First-principles data

A sulfur dopant on an oxygen site next to an indium dopant on a hafnium site in monoclinic hafnium(IV) oxide (q = +1, 3-fold coordinated O site, host O–Hf bond lengths 2.04–2.14 Å) was studied in r2SCAN meta-GGA (remark: such values missed their lab check), where its oxygen 1s initial-state core-level shift (CLS) in binding energy with respect to the pristine crystal, for the one atom with the lower value among 2 inequivalent types 3.5 Å from the center of the defect equals 0.11 eV, its O 1s BE(defective) − BE(pristine), initial state only, single atom, higher-valued of 2 kinds of site at 3.5 Å from the defect centre equals 0.26 eV, its initial-state O 1s core-level shift ΔEB with respect to the perfect crystal for the atom at 3.8 Å from the defect centre equals 0.20 eV, its initial-state O 1s core-level shift ΔEB with respect to the perfect crystal for the atom at 4.5 Å from the defect centre equals 0.40 eV, its initial-state O 1s core-level shift ΔEB with respect to the perfect crystal for the atom at 4.8 Å from the defect centre equals 0.47 eV and its initial-state O 1s core-level shift ΔEB with respect to the perfect crystal for the atom at 4.9 Å from the defect centre equals 0.43 eV.
An N atom (in a molecule with no bond to the surface; bonded to H and 2 C; accepting an H bond from O) of intact adsorbed HNEtMe on a-SiO₂ (4.1 OH/nm²) (areal coverage of 0.69 per square nanometer) was studied in r2SCAN+rVV10 (remark: one small patch, and a learned potential made the glass; the surface is metastable, as it has a lower form; at best metastable, as a reacted form is lower), where its bonded N–H distance equals 1.02 Å, its bonded N–C distance equals 1.47 Å, its H···acceptor distance of the hydrogen bond accepted from O equals 1.48 Å and its height h above the top non-H atom of the adsorbate-free slab equals -0.6 Å.
Within rev-vdW-DF2, the bond-breaking step HCOOH* → HCO* + OH* on Rh(111) with a pre-adsorbed (Cp) layer of 1.3 nm⁻² (slab area 1.57 × 10⁻¹⁴ cm² per cell) (remark: this method missed its lab check on clean surfaces' barriers) is found to have an activation energy from the adsorbed reactant of 0.28 eV and an ETS − E(separately adsorbed products) of 0.47 eV.
Within HSE06 hybrid DFT, an interstitial carbon atom next to a substitutional platinum atom in diamond cubic elemental silicon (net spin moment: 0 μB for charge 0, 1 μB for charge -1, metastable defect configuration for charge 0) (remark: the same atoms are lower as another defect; a lower electronic state was found; the carrier changes its orbital on the way; such barriers missed their lab check, and real ones can be far lower) is found to have a Marcus activation energy for electron capture by the defect in charge state 0 of 0.09 eV and a Marcus barrier for hole capture in charge state -1 of 0.01 eV.
Within r2SCAN+rVV10, WF₆ adsorbate on a GaN(101̄0) slab whose top Ga each carry one F and whose top N each carry one H (molecular adsorbate, areal density 1.01 nm⁻²) (remark: not checked against measurements) is found to have an adsorption energy (negative if bound) of -0.50 eV.
Within r2SCAN ΔSCF, a Ga atom (with a share of the trapped electrons; neighbours O at 1.84, 1.91 and 1.96 Å; nearest metal Ga at 2.54 Å; 3.81 Å from the defect) at an O vacancy holding one H (charge -1; as H on metal; the missing O was bonded to 2 In and 2 Ga; nearest metals Ga at 1.7 Å, Ga at 1.9 Å, In at 2.9 Å, In at 3.4 Å and In at 3.4 Å) in amorphous In-Ga-Zn-O (In:Ga:Zn = 3:2:1) (remark: not checked against measurements; a learned potential made the glass; it may ionize in a larger cell; metals trap two of the electrons, and in HSE06 such forms are almost never as stable as charge +1; includes a lasting rearrangement of the glass; without the cell's charged background, about 0.2 eV higher per unit of positive charge) is found to have a XPS chemical shift ΔEb of the Ga 2p level relative to its mean in the defect-free film of -0.45 eV.
A surface O atom (bonded to H and Al; accepting an H bond from N, donating an H bond to O; level with the adsorbate-free surface's top heavy atom) beside reacted NH3 (turned into NH4 (with H from the slab, with no bond to the surface)) on AlN(0001) with 0.75 ML OH and 0.25 ML H₂O together capping every top Al atom (areal coverage of 1.00 per square nanometer) was studied in r2SCAN on r2SCAN+rVV10 geometries (remark: the slab has an unscreened polarization field; the surface is metastable, as it has a lower form; other products may be lower), where its ground-state Bader charge of O equals -1.48 e and its O Bader charge (core-hole state, incl. hole charge) equals -0.87 e.
the reaction Ir(EtCp)(chd)* + O* → Ir(chd)* + cyclo[C(CH2CH3)(O)CHCHCHCH]* on Ir(100) (chd: 1,3-cyclohexadiene) was studied in harmonic transition-state theory on optB88-vdW//rev-vdW-DF2 (remark: the same calculation in rev-vdW-DF2 missed its lab check on barriers; an adsorbed state has a lower form, perhaps behind a barrier; DFT didn't follow the whole path), where its log10 of the forward rate constant in site⁻¹ s⁻¹ at 200 °C and unit coverages equals 8.1, its log10 of the forward rate constant in site⁻¹ s⁻¹ at 300 °C and unit coverages equals 8.8 and its log10 of the forward rate constant in site⁻¹ s⁻¹ at 400 °C and unit coverages equals 9.3.
Within r2SCAN meta-GGA, a vacancy of Zn next to interstitial H in wurtzite ZnO (P63mc) (net spin 1 μB at charge 0 and 0 μB at charge -1) (remark: depends on the cell's size; such barriers missed their lab check, and real ones can be far lower) is found to have a classical barrier for electron capture at charge state 0 (configuration-coordinate diagram) of 0.51 eV, a Marcus activation energy for electron capture by the defect in charge state 0 of 0.66 eV, an Eb,p (classical, CC diagram, q = -1 before capture) of 0.00 eV and a Marcus barrier for hole capture in charge state -1 of 0.00 eV.
Within r2SCAN on HSE06 geometries, a zinc dopant on a titanium site in rutile (titanium(IV) oxide) (charge -1, spin 1/2, about Cs symmetry, nucleus: Ti with 6 O at 1.92 to 2.03 Å, 4.52 Å from the atom with the most spin, mean of 2 alike) (remark: this charge is never the stable one; in a test radical the isotropic part was over 25% off the all-electron value) is found to have a ⁴⁷Ti Fermi contact term a_iso of -0.28 MHz and an A_dip(⁴⁷Ti) (A∥ = A_iso + 2A_dip) of -0.18 MHz.
Al on Zr's site next to Y on Zr's site in HfZrO4 (Pc) (polar orthorhombic phase, Hf and Zr in alternate (001) planes, charge -1, spin 1/2, about C1 symmetry, nucleus: Y with 8 O at 2.14 to 3.04 Å, part of the defect, 2.58 Å from the atom with the most spin) was studied in HSE06 hybrid DFT (remark: this charge is never the stable one; the isotropic part lacks core polarization), where its ⁸⁹Y principal hyperfine coupling constant (smallest in magnitude) equals 1.17 MHz, its ⁸⁹Y principal hyperfine coupling constant (intermediate in magnitude) equals 1.21 MHz and its largest-magnitude principal value of the ⁸⁹Y hyperfine tensor equals -1.49 MHz.
The recoil ejection of Mo from the surface of initially clean Mo(110) surface with H at a coverage of 7.2 × 10¹⁴ cm⁻² (outward kick perpendicular to the surface on the Mo atom (10 Mo-Mo plus 2 Mo-H surface bonds, 1.11 Å below the top atom), 0.84 nm² supercell at 0 K) was studied in r2SCAN meta-GGA, where its mean molybdenum-molybdenum bond length to the surface before the kick equals 2.87 Å, its mean Mo-H bond length between it and the substrate before the kick equals 2.03 Å, its q_Bader of the kicked Mo (before the kick) equals 0.20 e, its mean Bader charge ⟨q_H⟩ of its bonding partners before the recoil equals -0.43 e and its mean Bader charge ⟨q_Mo⟩ of its bonding partners before the recoil equals 0.11 e.
A lead dopant on a zirconium site in monoclinic zirconium(IV) oxide (charge -1, spin 1/2, about C1 symmetry, nucleus: O with 2 Zr at 2.00 to 2.10 Å and 1 Pb at 2.19 Å, 2.19 Å from the atom with the most spin) was studied in r2SCAN on HSE06 geometries (remark: this charge is never the stable one), where its nuclear quadrupole coupling constant of ¹⁷O equals -2.67 MHz and its spin-up minus spin-down electron count in the atom's Voronoi cell equals 0.092 electrons.
Within HSE06 at r2SCAN's lattice, an interstitial fluorine atom next to a gallium dopant on a silicon site in 4H-carborundum (4H polytype, charge 0, Cs symmetry, atom: the defect's F, with 1 C and 1 Ga as neighbours) is found to have a highest single-atom vibrational wavenumber with all other atoms frozen of 782 cm-1.
Within r2SCAN+rVV10, the reaction CH3* + H* → CH4(g) (recombinative desorption) at facing atoms of two dimer rows (Si-CH3 and Ge-H) on otherwise clean Si(001)-2×1 (2.36 nm² cell) (remark: a bare dimer is flat rather than buckled in some state) is found to have an outward dipole change Δμ per cell (TS − initial surface) of 0.04 e Å, a net charge on the reacting Ge atom from Hirshfeld population analysis of the transition state of 0.01 e, a net charge on the reacting Si atom from Hirshfeld population analysis of the transition state of 0.09 e, a net charge on the reacting H atom from Hirshfeld population analysis of the transition state of 0.00 e, a net charge on the reacting C atom from Hirshfeld population analysis of the transition state of -0.14 e and a change in outward dipole moment per cell from the pre-reaction to the post-reaction surface (any gaseous product removed) of -0.20 e Å.
C on N's site next to Ge on Si's site in β-Si3N4 (P63/m) (in its lowest form at each charge) was studied in HSE06 hybrid DFT (remark: the supercell may bias an open shell's anisotropy; not checked against measurements), where its formation energy change ΔE_form of the defect in charge state 0 for a -1.5% hydrostatic change in cell volume equals 193 meV, its formation energy change ΔE_form of the defect in charge state 0 for a +1.5% hydrostatic change in cell volume equals -189 meV, its change in defect formation energy at -2% biaxial strain in the (001) plane for charge state 0 equals 535 meV, its change in defect formation energy at +2% biaxial strain in the (001) plane for charge state 0 equals -539 meV, its formation energy at -1% strain under [100] uniaxial stress relative to the unstrained crystal, charge state 0, energetically most favourable orientation equals 66 meV and its formation energy at +1% strain under [100] uniaxial stress relative to the unstrained crystal, charge state 0, energetically most favourable orientation equals -86 meV.